Computed values

When an In atom (with a share of the trapped electrons; neighbours O at 2.10, 2.14 and 2.22 Å; nearest metal In at 2.98 Å; 3.08 Å from the defect) at interstitial H (charge -1; as a hydroxyl; nearest metals In at 2.6 Å, In at 2.6 Å, In at 2.6 Å, Ga at 2.7 Å and Zn at 2.9 Å) in amorphous phase of In-Ga-Zn-O with 5:1:6 cation stoichiometry is calculated with r2SCAN ΔSCF (remark: not checked against measurements; a learned potential made the glass; it may ionize in a larger cell; metals trap two of the electrons, and in HSE06 such forms are almost never as stable as charge +1; includes a lasting rearrangement of the glass; without the cell's charged background, about 0.2 eV higher per unit of positive charge), the In 3d core-level shift (CLS) from the mean In binding energy in the pristine film is -0.65 eV. We ran r2SCAN ΔSCF on an In atom (neighbours O at 2.09, 2.14, 2.14, 2.19, 2.30 and 2.49 Å; nearest metal Ga at 3.25 Å; 2.03 Å from the defect) at an O vacancy (charge +2; the missing O was bonded to 2 In and 1 Ga; nearest metals In at 2.0 Å, In at 2.1 Å, Ga at 2.4 Å, In at 2.9 Å and Ga at 3.4 Å) in amorphous ternary oxide containing indium and gallium in a mole ratio of 2 to 1 (remark: not checked against measurements; a learned potential made the glass; includes a lasting rearrangement of the glass; without the cell's charged background, about 0.2 eV higher per unit of positive charge) and found that its In 3d core-level shift (CLS) from the mean In binding energy in the pristine film is 0.08 eV. We ran HSE06 ΔSCF on r2SCAN geometries on the nearest metal to an H on metal at an O vacancy holding one H (charge +1) in In₂O₃ in the amorphous state (remark: not checked against measurements; a learned potential made the glass; without the cell's charged background, about 0.2 eV higher per unit of positive charge; some sites include a lasting rearrangement of the glass) and found that its In 3d XPS binding-energy shift from the element's average in the defect-free film (mean over 21 In-occupied sites) is 0.21 eV, its In 3d XPS binding-energy shift from the element's average in the defect-free film (lowest of 21 sites occupied by In) is -0.18 eV, its highest In 3d core-level shift among 21 In sites, relative to the mean In 3d binding energy of the defect-free film is 0.69 eV, its chemical shift of the In 3d binding energy with respect to its average in the defect-free film, averaged over the 8 In atoms bound to 4 O and 1 H is 0.33 eV and its chemical shift of the In 3d binding energy with respect to its average in the defect-free film, averaged over the 13 In atoms bound to 5 O and 1 H is 0.14 eV. When an In atom (with a share of the trapped electrons; neighbours O at 2.26, 2.32, 2.33 and 2.51 Å; nearest metal Zn at 2.93 Å; 1.63 Å from the defect) at an O vacancy (charge 0; the missing O was bonded to 1 In, 1 Ga and 1 Zn; nearest metals Zn at 1.5 Å, In at 1.6 Å, Ga at 2.6 Å, Ga at 3.3 Å and In at 3.7 Å) in InGaZnO₄ (amorphous, quench rate = 3 K/ps) is calculated with r2SCAN ΔSCF (remark: not checked against measurements; a learned potential made the glass), the In 3d core-level shift (CLS) from the mean In binding energy in the pristine film is -0.29 eV. We ran LAK ΔSCF on r2SCAN geometries on an In atom (with a share of the trapped electrons; neighbours O at 2.06, 2.14 and 2.15 Å; nearest metal In at 2.80 Å; 5.17 Å from the defect) at interstitial H (charge -1; as a hydroxyl; nearest metals Zn at 2.3 Å, In at 2.4 Å, In at 2.5 Å, In at 3.0 Å and In at 3.2 Å) in amorphous phase of In-Ga-Zn-O with 3:1:1 cation stoichiometry (remark: not checked against measurements; a learned potential made the glass; it may ionize in a larger cell; metals trap two of the electrons, and in HSE06 such forms are almost never as stable as charge +1; without the cell's charged background, about 0.2 eV higher per unit of positive charge) and found that its In 3d core-level shift (CLS) from the mean In binding energy in the pristine film is -0.58 eV. When an In atom (with a share of the trapped electrons; neighbours O at 2.16, 2.18, 2.19 and 2.27 Å; nearest metal In at 2.83 Å; 2.3 Å from the defect) at an O vacancy holding one H (charge -1; as H on metal; the missing O was bonded to 3 In and 1 Zn; nearest metals In at 1.9 Å, Zn at 2.2 Å, In at 2.3 Å, In at 2.5 Å and Ga at 3.2 Å) in amorphous In-Ga-Zn oxide (In:Ga:Zn = 4:1:1) is calculated with r2SCAN ΔSCF (remark: not checked against measurements; a learned potential made the glass; it may ionize in a larger cell; metals trap two of the electrons, and in HSE06 such forms are almost never as stable as charge +1; without the cell's charged background, about 0.2 eV higher per unit of positive charge), the In 3d core-level shift (CLS) from the mean In binding energy in the pristine film is -0.58 eV. We ran r2SCAN ΔSCF on the metal atom (of those within 4 Å) whose 1s level changes most at interstitial H (charge +1) in amorphous ternary oxide containing indium and gallium in a mole ratio of 1 to 2 (remark: not checked against measurements; a learned potential made the glass; without the cell's charged background, about 0.2 eV higher per unit of positive charge; some sites aren't minima in HSE06; some sites include a lasting rearrangement of the glass) and found that its In 3d XPS binding-energy shift from the element's average in the defect-free film (mean over 11 In-occupied sites) is 0.11 eV, its In 3d XPS binding-energy shift from the element's average in the defect-free film (lowest of 11 sites occupied by In) is -0.22 eV, its highest In 3d core-level shift among 11 In sites, relative to the mean In 3d binding energy of the defect-free film is 0.55 eV, its average In 3d binding energy shift of the 3 In atoms coordinated by 5 O, with respect to the In average in the defect-free film is 0.24 eV and its average In 3d binding energy shift of the 7 In atoms coordinated by 6 O, with respect to the In average in the defect-free film is 0.01 eV. When an In atom (neighbours O at 2.01, 2.04, 2.09 and 2.19 Å; nearest metal In at 3.25 Å; 2.42 Å from the defect) at an O vacancy (charge +2; the missing O was bonded to 3 In; nearest metals In at 2.3 Å, In at 2.4 Å, In at 2.4 Å, In at 3.2 Å and In at 3.5 Å) in amorphous ternary oxide containing indium and zinc in a mole ratio of 5 to 1 is calculated with HSE06 ΔSCF on r2SCAN geometries (remark: not checked against measurements; a learned potential made the glass; without the cell's charged background, about 0.2 eV higher per unit of positive charge), the In 3d core-level shift (CLS) from the mean In binding energy in the pristine film is 0.61 eV. We ran r2SCAN ΔSCF on HSE06 geometries on an In atom (bonded to 4 O at 2.01 to 2.18 Å; 2.3 Å from the defect's centre; 1.1 Å into the amorphous In3GaZn2O8 from the interface) at an O vacancy (charge +2; 0.6 Å into the amorphous In3GaZn2O8 from the interface) in a stack of all-amorphous Al₂O₃-on-In₃GaZn₂O₈ stack (remark: atoms' shifts narrowly missed their lab check; one small model of the interface; includes a wider rearrangement of the stack; atoms move off their sites) and found that its In 3d chemical shift relative to the same atom in the absence of the defect is 0.72 eV. When an In atom (neighbours O at 2.08, 2.16, 2.20 and 2.29 Å; H at 1.79 Å; nearest metal In at 3.01 Å; 1.79 Å from the defect) at an O vacancy holding two H (charge 0; as two H on metals; the missing O was bonded to 4 In; nearest metals In at 2.1 Å, In at 2.2 Å, In at 2.5 Å, In at 2.5 Å and Ga at 3.6 Å) in amorphous phase of In-Ga-Zn-O with 3:1:2 cation stoichiometry is calculated with HSE06 ΔSCF on r2SCAN geometries (remark: not checked against measurements; a learned potential made the glass), the In 3d core-level shift (CLS) from the mean In binding energy in the pristine film is 0.19 eV. We ran HSE06 ΔSCF on r2SCAN geometries on an In atom (with a share of the trapped electrons; neighbours O at 2.21, 2.22, 2.25 and 2.36 Å; nearest metal Zn at 2.72 Å; 1.84 Å from the defect) at an O vacancy with one H 3.8 Å away (charge -1; as H on metal; the missing O was bonded to 3 In and 1 Zn; the metals nearest to the vacant site are Zn at 1.8 Å, In at 1.8 Å, In at 2.2 Å, Zn at 2.9 Å and In at 3.2 Å) in amorphous In-Zn oxide (In:Zn = 2:1) (remark: not checked against measurements; a learned potential made the glass; it may ionize in a larger cell; metals trap two of the electrons, and in HSE06 such forms are almost never as stable as charge +1; without the cell's charged background, about 0.2 eV higher per unit of positive charge) and found that its In 3d core-level shift (CLS) from the mean In binding energy in the pristine film is -0.26 eV. When an In atom (with a share of the trapped electrons; neighbours O at 2.14, 2.25, 2.35, 2.54 and 2.54 Å; nearest metal Ga at 2.70 Å; 3.58 Å from the defect) at interstitial H (charge -1; as a hydroxyl; nearest metals Zn at 2.5 Å, Zn at 2.5 Å, Ga at 2.6 Å, Ga at 2.6 Å and Ga at 2.9 Å) in amorphous phase of In-Ga-Zn-O with 1:2:1 cation stoichiometry is calculated with HSE06 ΔSCF on r2SCAN geometries (remark: not checked against measurements; a learned potential made the glass; metals trap two of the electrons, and in HSE06 such forms are almost never as stable as charge +1; includes a lasting rearrangement of the glass; without the cell's charged background, about 0.2 eV higher per unit of positive charge), the In 3d core-level shift (CLS) from the mean In binding energy in the pristine film is -0.19 eV. When P on In's site next to S on P's site in zinc-blende InP (space group F-43m) (charge +1, atom: In with 1 S at 2.52 Å and 3 P at 2.53 to 2.55 Å, 2.5 Å from the defect) is calculated with PBEsol ΔSCF on r2SCAN geometries (remark: such values missed their lab check, which had only other elements; one k-point can split like atoms by about 0.3 eV), the In 3d core-level shift relative to the perfect crystal is 0.31 eV. We ran HSE06 ΔSCF on r2SCAN geometries on an In atom (neighbours O at 2.07, 2.11, 2.12 and 2.14 Å; H at 1.88 Å; nearest metal Ga at 3.04 Å; 1.88 Å from the defect) at an O vacancy holding one H (charge +1; as H on metal; the missing O was bonded to 4 In; nearest metals In at 2.0 Å, In at 2.2 Å, In at 2.4 Å, In at 2.6 Å and In at 3.3 Å) in amorphous ternary oxide containing indium and gallium in a mole ratio of 3 to 1 (remark: not checked against measurements; a learned potential made the glass; without the cell's charged background, about 0.2 eV higher per unit of positive charge) and found that its In 3d core-level shift (CLS) from the mean In binding energy in the pristine film is 0.07 eV. When an In atom (with a share of the trapped electrons; neighbours O at 2.18, 2.21, 2.23 and 2.32 Å; nearest metal In at 3.19 Å; 1.69 Å from the defect) at an O vacancy (charge 0; the missing O was bonded to 3 In; nearest metals In at 1.7 Å, In at 2.0 Å, In at 2.3 Å, Ga at 3.0 Å and Ga at 3.5 Å) in amorphous phase of In-Ga-Zn-O with 3:2:1 cation stoichiometry is calculated with r2SCAN ΔSCF (remark: not checked against measurements; a learned potential made the glass), the In 3d core-level shift (CLS) from the mean In binding energy in the pristine film is -0.39 eV. We ran r2SCAN ΔSCF on the metal atom (of those within 4 Å) whose 1s level changes most at an O vacancy (charge +2) in amorphous phase of In-Ga-Zn-O with 1:1:2 cation stoichiometry (remark: not checked against measurements; a learned potential made the glass; without the cell's charged background, about 0.2 eV higher per unit of positive charge; most sites include a lasting rearrangement of the glass) and found that its In 3d XPS binding-energy shift from the element's average in the defect-free film (mean over 7 In-occupied sites) is 0.23 eV, its In 3d XPS binding-energy shift from the element's average in the defect-free film (lowest of 7 sites occupied by In) is -0.47 eV and its highest In 3d core-level shift among 7 In sites, relative to the mean In 3d binding energy of the defect-free film is 0.84 eV. When an In atom (with a share of the trapped electrons; neighbours O at 2.17, 2.27, 2.27 and 2.40 Å; H at 1.91 Å; nearest metal Ga at 2.82 Å; 1.77 Å from the defect) at an O vacancy holding one H (charge -1; as H on metal; the missing O was bonded to 1 In, 1 Ga and 1 Zn; nearest metals In at 1.8 Å, Zn at 2.1 Å, Ga at 2.3 Å, In at 3.2 Å and In at 3.3 Å) in amorphous phase of In-Ga-Zn-O with 2:3:1 cation stoichiometry is calculated with HSE06 ΔSCF on r2SCAN geometries (remark: not checked against measurements; a learned potential made the glass; it may ionize in a larger cell; metals trap two of the electrons, and in HSE06 such forms are almost never as stable as charge +1; includes a lasting rearrangement of the glass; without the cell's charged background, about 0.2 eV higher per unit of positive charge), the In 3d core-level shift (CLS) from the mean In binding energy in the pristine film is -0.06 eV. When an In atom (with a share of the trapped electrons; neighbours O at 2.19, 2.20, 2.21, 2.26 and 2.28 Å; nearest metal Zn at 2.82 Å; 6.67 Å from the defect) at interstitial H (charge -1; as a hydroxyl; nearest metals Zn at 2.7 Å, In at 2.7 Å, Zn at 2.8 Å, Zn at 3.1 Å and Zn at 3.1 Å) in amorphous ternary oxide containing indium and zinc in a mole ratio of 1 to 2 is calculated with HSE06 ΔSCF on r2SCAN geometries (remark: not checked against measurements; a learned potential made the glass; it may ionize in a larger cell; metals trap two of the electrons, and in HSE06 such forms are almost never as stable as charge +1; includes a lasting rearrangement of the glass; without the cell's charged background, about 0.2 eV higher per unit of positive charge), the In 3d core-level shift (CLS) from the mean In binding energy in the pristine film is -0.44 eV. We ran PBEsol ΔSCF on r2SCAN geometries on In_Hf–Cuᵢ in baddeleyite-type hafnium oxide (charge 0, atom: In with 7 O at 2.13 to 2.47 Å and 1 Cu at 2.46 Å, part of the defect) (remark: such values missed their lab check, which had only other elements) and found that its In 3d core-level binding energy shift relative to substitutional In on the Hf site in charge state -1 is 0.30 eV. We ran HSE06 ΔSCF on r2SCAN geometries on an In atom (neighbours O at 2.11, 2.14, 2.14, 2.16, 2.17 and 2.35 Å; nearest metal Ga at 3.10 Å) in amorphous ternary oxide containing indium and gallium in a mole ratio of 1 to 5 (melt-quench model no. 4, without defects) (remark: not checked against measurements; a learned potential made the glass) and found that its In 3d core-level shift (CLS) from the mean In binding energy in the pristine film is -0.52 eV. We ran HSE06 ΔSCF on r2SCAN geometries on an In atom (with a share of the trapped electrons; neighbours O at 2.28, 2.29, 2.34 and 2.42 Å; H at 2.30 Å; nearest metal Zn at 2.81 Å; 1.68 Å from the defect) at an O vacancy with one H 2.1 Å away (charge -1; as H on metal; the missing O was bonded to 3 In and 1 Zn; the metals nearest to the vacant site are Zn at 1.7 Å, In at 1.7 Å, In at 2.1 Å, In at 2.6 Å and Zn at 3.6 Å) in amorphous In-Ga-Zn oxide (In:Ga:Zn = 2:1:2) (remark: not checked against measurements; a learned potential made the glass; it may ionize in a larger cell; metals trap two of the electrons, and in HSE06 such forms are almost never as stable as charge +1; without the cell's charged background, about 0.2 eV higher per unit of positive charge) and found that its In 3d core-level shift (CLS) from the mean In binding energy in the pristine film is -0.22 eV. We ran HSE06 ΔSCF on r2SCAN geometries on an In atom (with a share of the trapped electrons; neighbours O at 2.11, 2.34, 2.43 and 2.64 Å; nearest metal In at 2.97 Å; 1.62 Å from the defect) at an O vacancy holding one H (charge -1; as H on metal; the missing O was bonded to 3 In and 1 Zn; nearest metals In at 1.6 Å, In at 2.0 Å, Zn at 2.1 Å, In at 2.7 Å and In at 3.4 Å) in amorphous phase of In-Ga-Zn-O with 5:1:3 cation stoichiometry (remark: not checked against measurements; a learned potential made the glass; it may ionize in a larger cell; metals trap two of the electrons, and in HSE06 such forms are almost never as stable as charge +1; without the cell's charged background, about 0.2 eV higher per unit of positive charge) and found that its In 3d core-level shift (CLS) from the mean In binding energy in the pristine film is -0.02 eV. When an In atom (with a share of the trapped electrons; neighbours O at 2.10, 2.13 and 2.24 Å; nearest metal In at 3.11 Å; 2.22 Å from the defect) at interstitial H (charge -1; as a hydroxyl; nearest metals In at 2.2 Å, Zn at 2.3 Å, Zn at 2.3 Å, Zn at 2.5 Å and Zn at 2.8 Å) in amorphous ternary oxide containing indium and zinc in a mole ratio of 1 to 1 is calculated with LAK ΔSCF on r2SCAN geometries (remark: not checked against measurements; a learned potential made the glass; it may ionize in a larger cell; metals trap two of the electrons, and in HSE06 such forms are almost never as stable as charge +1; without the cell's charged background, about 0.2 eV higher per unit of positive charge), the In 3d core-level shift (CLS) from the mean In binding energy in the pristine film is -0.66 eV. We ran LAK ΔSCF on r2SCAN geometries on an In atom (neighbours O at 2.06, 2.09, 2.12, 2.19 and 2.44 Å; nearest metal Ga at 3.40 Å; 2.34 Å from the defect) at an O vacancy (charge +2; the missing O was bonded to 2 In and 2 Zn; nearest metals In at 2.3 Å, In at 2.6 Å, Zn at 2.7 Å, Zn at 3.0 Å and Zn at 3.1 Å) in amorphous phase of In-Ga-Zn-O with 2:1:3 cation stoichiometry (remark: not checked against measurements; a learned potential made the glass; without the cell's charged background, about 0.2 eV higher per unit of positive charge) and found that its In 3d core-level shift (CLS) from the mean In binding energy in the pristine film is 0.30 eV.